At the r2SCAN+rVV10 level, perovskite SrTiO3:Y,Nb (1 Y_Ti + 1 Nb_Ti per 4 f.u.) (most stable configuration found, fully relaxed, P1 symmetry, pseudocubic a ≤ b ≤ c) (remark: not checked against measurements; omits the quantum motion that keeps real SrTiO3 non-polar; includes local shifts around the defects) shows a mean polar off-centring of titanium along the a axis of 0.120 Å, an average polar displacement of Ti along b of 0.129 Å and a mean Ti polar displacement ⟨uc⟩ of 0.074 Å.
At the r2SCAN+rVV10 level, perovskite SrTiO3 with 1 Zr for Ti in 8 formula units (stress-free, space group R3, pseudocubic axes a ≤ b ≤ c) (remark: not checked against measurements; omits the quantum motion that keeps real SrTiO3 non-polar; includes local shifts around the defects) shows a mean polar off-centring of titanium along the a axis of 0.066 Å, an average polar displacement of Ti along b of 0.066 Å and a mean Ti polar displacement ⟨uc⟩ of 0.066 Å.
According to PBEsol, anatase TiO2 with 1 Y for Ti and 1 Cl for O in 16 formula units (lowest arrangement found, stress-free, space group Pm, the ideal anatase cell's axes a ≤ b) (remark: not checked against measurements; includes local shifts around the defects) has a mean polar off-centring of titanium along the a axis of 0.034 Å, an average polar displacement of Ti along b of 0.000 Å and a mean Ti polar displacement ⟨uc⟩ of 0.002 Å.
At the r2SCAN+rVV10 level, Al-doped rutile TiO2 with 2 Al replacing Ti and 1 O vacancy per 8 formula units (lowest-energy configuration found, (001) film epitaxially strained to RuO2, space group Cm, axes of the ideal rutile cell with a ≤ b) (remark: not checked against measurements; undoped rutile TiO2 comes out much too soft; includes local shifts around the defects) shows a mean polar off-centring of titanium along the a axis of 0.031 Å, an average polar displacement of Ti along b of 0.031 Å, a mean Ti polar displacement ⟨uc⟩ of 0.045 Å and a formal-charge ionic polarization of 11.2 μC cm⁻².
According to LDA, the perovskite polymorph of BaTiO3 ((001) epitaxial film at a biaxial misfit strain of -1%, P4mm phase, pseudocubic axes chosen so that a ≤ b) (remark: not checked against measurements; functionals give different space groups) has a mean polar off-centring of titanium along the a axis of 0.000 Å, an average polar displacement of Ti along b of 0.000 Å and a mean Ti polar displacement ⟨uc⟩ of 0.131 Å.
At the PBEsol level, (Ca, F) co-doped rutile TiO2 with 1 Ca replacing Ti and 2 F replacing O in 8 formula units (most stable of the configurations tested, unstressed P1 structure, axes as in ideal rutile with a ≤ b) (remark: not checked against measurements; undoped rutile TiO2 comes out much too soft; includes local shifts around the defects) shows a mean polar off-centring of titanium along the a axis of 0.023 Å, an average polar displacement of Ti along b of 0.023 Å and a mean Ti polar displacement ⟨uc⟩ of 0.076 Å.
According to LDA, rutile TiO2 with 2 Al for Ti and 1 O vacancy in 16 formula units (lowest arrangement found, (100) film at +2% biaxial strain, space group P1, the ideal rutile cell's axes) (remark: not checked against measurements; the rutile cell can't hold a distortion that may lower it; undoped rutile TiO2 comes out much too soft; includes local shifts around the defects) has a mean polar off-centring of titanium along the a axis of 0.035 Å, an average polar displacement of Ti along b of 0.039 Å and a mean Ti polar displacement ⟨uc⟩ of 0.050 Å.
At the PBEsol level, TiO2 in the rutile structure with Ti partially replaced by Al and Ta (1 and 1, respectively, in 8 formula units) (coherent epitaxial (101) film on MoO2, most stable of the arrangements tested, P1 structure, in the ideal rutile frame) (remark: not checked against measurements; for one orientation of the dopants; undoped rutile TiO2 comes out much too soft; includes local shifts around the defects) shows a mean polar off-centring of titanium along the a axis of 0.044 Å, an average polar displacement of Ti along b of 0.005 Å, a mean Ti polar displacement ⟨uc⟩ of 0.016 Å and a formal-charge ionic polarization of 5.8 μC cm⁻².